DFT results

According to rVV10, InAl2S3 [C2/m] has a conduction-band effective mass of 0.36 m_0.
At the HSE06 level, Al3Cu [Pmmn, no. 59] shows a calculated VBM–CBM gap of 0.00 eV.
According to PET-OMat-S (machine-learned potential), AgTiZr [I4mm, no. 107] (remark: without LO-TO splitting) has a highest Γ-point phonon frequency of 247 cm⁻¹.
At the PBEsol level, CaH6LaNa [P3, no. 143] (remark: without LO-TO splitting) shows a highest Γ-point phonon frequency of 1117 cm⁻¹.
At the r²SCAN level, SrRh2B2N [I4/mmm] shows an E_f of -0.86 eV atom⁻¹.
At the PBEsol level, ZrAgSn [P63mc] shows a volume of 20.1 Å³ per atom.
According to r²SCAN, AlLa2Rh3 [R-3m, no. 166] has a DOS within ~0.2 eV of E_F of 0.371 states/eV per atom, a directionally averaged bare plasma frequency of 3.612 eV, a basal-plane Drude plasma energy ħω_p of 3.442 eV, a c-axis Drude plasma frequency of 3.932 eV, a ρ_0λ averaged over transport directions of 19.97 10⁻¹⁶ Ω m² and an in-plane ρλ product of 21.33 10⁻¹⁶ Ω m².
According to r²SCAN, PtRu [I41/amd, no. 141] has a DOS within ~0.2 eV of E_F of 0.993 states/eV per atom, an avg. Fermi velocity v_F of 4.842 10⁵ m/s, a directionally averaged bare plasma frequency of 6.977 eV, a basal-plane Drude plasma energy ħω_p of 7.726 eV, a c-axis Drude plasma frequency of 5.160 eV and a ρ_0λ averaged over transport directions of 5.812 10⁻¹⁶ Ω m².